Compound  System  Functional  Remark  Result
silicon (100) surface in the 2×1 reconstruction with one fluorine atom at each end of every dimer  etch step (*Si)2(*SiF)SiF → the surface without it + SiF2(g) (SiF2 leaving, with its neighbour's F; doped with As; As in place of a subsurface Si, two bonds from the site), 1.18 nm² cell  RPBE//r2SCAN+rVV10  r2SCAN+rVV10 missed its lab check on barriers; a state is metallic, and so sensitive to the k-mesh; for the first to leave a perfect terrace; for very heavy doping, and the dopant's effect is uncertain by about 0.1 eV; the saddle may be that of another motion  activation barrier 3.28 eV; reverse barrier (from an intermediate) 0.87 eV; overall barrier (largest rise from any state to a later one, desorption included) 3.28 eV
low-cristobalite SiO2(101) carrying 4.9 single (Q³) SiOH groups per 100 Å²  reaction O-GeH3* + H2O → O-GeH2(OH)* + H2 (co-reactant's ligand exchange; following O-H* + Ge2H6 → O-GeH3* + GeH4; the grafted Ge is bonded to one O of the surface; GeH3 = germyl), 1.63 nm² cell  rev-vdW-DF2//r2SCAN+rVV10  r2SCAN+rVV10 missed its lab check on barriers  activation barrier (from the adsorbed state) 1.70 eV; transition-state energy (relative to the separated reactants) 1.03 eV; reverse barrier (from the adsorbed products) 1.70 eV
germanium (100) surface in the 2×1 reconstruction with one chlorine atom at each end of every dimer  etch step (*Ge)2GeCl2 + HF(g) → (*Ge)GeCl2F + *GeH (HF breaking the Ge-Ge back bond; once the site has reacted with 1 Cl2), 1.28 nm² cell  HSE06-D3(BJ)//r2SCAN+rVV10 with a ωB97M-V cluster correction  r2SCAN+rVV10 missed its lab check on barriers; includes the strain of a crowded layer  activation barrier (from the adsorbed state) 1.38 eV; transition-state energy (relative to the separated reactants) 1.06 eV; reverse barrier 1.85 eV; overall barrier (largest rise from any state to a later one) 1.38 eV
5-fold site on the GaF3(01-12) surface  ligand transfer F* + SiCl4 → Cl* + SiFCl3, which hands Cl to a top Ga atom (originally bonded to 5 F; already with 2 Cl in place of as many F), 2.01 nm² cell  ωB97M-V//r2SCAN+rVV10  r2SCAN+rVV10 missed its lab check on barriers; a higher saddle may lie on the way; other bonds change too  activation barrier (from an intermediate) 0.59 eV; transition-state energy (relative to the separated reactants) -0.17 eV; reverse barrier (from the adsorbed products) 0.90 eV; overall barrier (largest rise from any state to a later one, desorption included) 0.59 eV
hydroxylated α-Al2O3(0001) surface (15.3 bridging OH nm⁻²)  reaction O-H* + VOCl3 → O-VOCl2* + HCl (first ligand exchange), 1.37 nm² cell  rev-vdW-DF2//r2SCAN+rVV10  r2SCAN+rVV10 missed its lab check on barriers; a higher saddle may lie on the way; the saddle covers only a later part of the step  activation barrier (from the start of the path) 0.29 eV; transition-state energy (relative to the separated reactants) -0.58 eV
amorphous Si2N2O with 1.7 NH2, 3.4 OH and 3.4 NH per nm²  etch step (*NH)2(*O)SiF + HF(g) → (*NH)2SiF2 + *OH (HF breaking the Si-O back bond, with a neighbouring group of the surface as the proton's relay), at the Si that starts bonded to F at 1.59, O at 1.64, N at 1.69 and N at 1.71 Å, whose 1.64 Å bond breaks, 1.18 nm² cell  r2SCAN+rVV10  this method missed its lab check on barriers; its edge-sharing tetrahedra may be unusually reactive; one patch of a glass that a learned potential made; one site of one small amorphous model; the surface is metastable, as it has a lower form  activation barrier (from the adsorbed state) 1.77 eV; transition-state energy (relative to the separated reactants) 0.78 eV; reverse barrier 1.54 eV; overall barrier (largest rise from any state to a later one) 1.77 eV
glassy HfF4  ligand transfer F* + SiHCl(CH3)2 → H* + SiFCl(CH3)2, which hands H to a top Hf atom (originally bonded to 6 F), 1.39 nm² cell  r2SCAN+rVV10  this method missed its lab check on barriers; one site of one small amorphous model  activation barrier (from the adsorbed state) 1.23 eV; transition-state energy (relative to the separated reactants) 0.35 eV; reverse barrier (from the adsorbed products) 0.26 eV; overall barrier (largest rise from any state to a later one, desorption included) 1.78 eV
clean (100) surface of ZrN  etch step CHF3(g) → CHF2 (on 2 Zr) + F (on 1 Zr) (CHF3 breaking its C-F bond), 1.36 nm² cell  RPBE//r2SCAN+rVV10  not checked against measurements; its electronic state is in doubt  activation barrier (from the adsorbed state) 0.64 eV; transition-state energy (relative to the separated reactants) 0.81 eV; reverse barrier 3.18 eV; overall barrier (largest rise from any state to a later one) 0.81 eV
−1.5% biaxially strained clean GaAs(110)  reaction AsH3(g) → AsH2* + H* (dissociative adsorption; AsH2 goes to the Ga atom and H to the As atom) at two bonded surface atoms (bare Ga and bare As), 1.31 nm² cell  HSE06-D3(BJ)//r2SCAN+rVV10  r2SCAN+rVV10 missed its lab check on barriers  activation barrier (from the adsorbed state) 1.27 eV; transition-state energy (relative to the separated reactants) 0.44 eV; reverse barrier 0.76 eV
RuAl(110) bearing 1.0 F per nm² on the terrace  etch step *Ru + *F → RuF(g) (the Ru is an adatom, and takes F from the terrace), 1.00 nm² cell  rev-vdW-DF2//r2SCAN+rVV10  not checked against measurements; its electronic state is in doubt; r2SCAN+rVV10's magnetism here may be an artefact  activation barrier 0.17 eV; reverse barrier (from the adsorbed products) 0.50 eV
CaF2(111) surface  ligand transfer F* + Sn(acac)2 → acac* + SnF(acac), which hands acac to a top Ca atom (originally bonded to 7 F), 1.52 nm² cell  HSE06-D3(BJ)//r2SCAN+rVV10  r2SCAN+rVV10 missed its lab check on barriers; a higher saddle may lie on the way; a lower path may exist  activation barrier (from the adsorbed state) 0.74 eV; transition-state energy (relative to the separated reactants) -0.51 eV; reverse barrier (from the adsorbed products) 0.81 eV; overall barrier (largest rise from any state to a later one, desorption included) 1.41 eV
otherwise H-terminated InN(0001)  reaction NH3(g) + Cl* → NH2* + HCl(g) (exchange with a surface group; the molecule's H atom bonds to the surface group's Cl atom, and the rest of the molecule stays on the surface) at a surface In atom, H on three top atoms in four, a neighbouring In bears H, 1.30 nm² cell  RPBE//r2SCAN+rVV10  not checked against measurements; a lower path may exist; no saddle was found  activation barrier (from the adsorbed state) 2.02 eV